GGA-PBE run on tetragonal BaSnO2S in P4/mmm, at 2.5 GPa finished: lattice parameter along the a axis = 4.249 Å, length of lattice vector c = 4.998 Å, density ρ = 5.889 g/cm3, mean nearest-neighbour distance = 2.376 Å, shortest O nearest-neighbour distance = 2.125 Å, longest O bond length in the first coordination shell = 2.125 Å
PET-OMAD-S+D3(BJ) (machine-learned potential) run on Al2PAs in R3m finished: isotropic shear modulus μ (Hill approximation) = 38.38 GPa, VRH Young's modulus = 99.22 GPa, elastic tensor component C11 = 140.2 GPa, elastic tensor component C12 = 54.79 GPa, elastic tensor component C13 = 45.26 GPa, elastic tensor component C33 = 146.9 GPa
GGA-PBE run on antifluorite Li2S in Fm-3m finished: lowest zone-center optical phonon frequency (negative if imaginary) = 321.2 cm^-1, average ε_∞ = 3.887, static refractive index n(0) averaged over directions = 1.972, n_e − n_o = 0.000
HSE run on orthorhombic Pb2ZrTiO6 in Pmm2, +1.5% biaxial strain in the (001) plane (remark: doubtful: the cells may differ in a second way, such as a distortion that only some of them made, so their differences needn't come from the stated change) finished: calculated lowest direct bandgap = 3.920 eV
PBE+D3 run on beta-Si3N4, -0.8% biaxial strain in the (0001) plane finished: energy difference ΔE with respect to the unstrained lattice = 2.311 meV/atom, mean in-plane normal stress in the tension-positive convention = -4.426 GPa
PET-OMat-S (machine-learned potential) run on rhombohedral RuCo3GeSi3 in R3, -0.8% uniaxial strain along [11-20] finished: energy difference ΔE with respect to the unstrained lattice = 0.558 meV/atom, stress along the uniaxial loading direction (positive for tension) = -1.918 GPa
GGA-PBEsol run on tetragonal Mg4SSeTe2 in P-42m, -1% biaxial strain in the (001) plane finished: cell volume per atom = 28.4 Å3/atom
r²SCAN run on trigonal CaTiO2S in P3m1 finished: hole effective mass (harmonic mean over directions) = 0.815 m0
GGA-PBEsol run on trigonal Mg2STe in P3m1, -2% biaxial strain in the (11-20) plane finished: lowest zone-center optical phonon frequency (negative if imaginary) = 57.93 cm^-1
GGA-PBEsol run on cubic Li2Zn3Te4 in P-43m, -0.8% biaxial strain in the (111) plane finished: cell volume per atom = 25.7 Å3/atom
GGA-PBEsol run on orthorhombic CaPbSn2O6 in Pmm2 (remark: doubtful) finished: hole effective mass (harmonic mean over directions) = 1.960 m0
PBE+D3(BJ) run on 2H-VSe2, on the lattice of TaSe2 finished: net spin moment = 0.31 μ_B/atom